Simulation summary

compound; symmetry; system; theory; remark; ΔE_sub [eV]
Fe3Al; Fm-3m; Ga substituting for Al, 1 in 8; r2SCAN; -; 0.30
ordered TaW1.5Mo1.5; Pmm2, orthorhombic; titanium substitutional on molybdenum (TiMo) (next to 4 Mo, 2 Ta and 2 W), 1 in 12; r2SCAN+SOC; doubtful: it includes the strain energy of another functional's geometry; -0.10
RbTlS5; Cm; Te substituting for S (site 3 of 3), 1 in 20; PBEsol; -; 0.28
NbS2Br2; -; tellurium substitutional on bromine (TeBr) in a sheet, 1 in 12; HSE06; -; 1.86
Fe5Co3Pt8; Pm, monoclinic; gallium substitutional on iron (GaFe) (site 3 of 5), 1 in 10; HSE06; -; -0.67
Li2BaCaP2; P-3m1, trigonal; cesium substitutional on barium (CsBa), 1 in 4; PET-MAD-S 1.6 (machine-learned potential); -; 2.44
scheelite-type YVO4; -; lithium substitutional on vanadium (Li_V), 1 in 8; PBEsol; -; 10.76
Ca3Pd8Au; R3m; Zn substituting for Au, 1 in 4; SG4; doubtful: it includes the strain energy of another functional's geometry; -0.06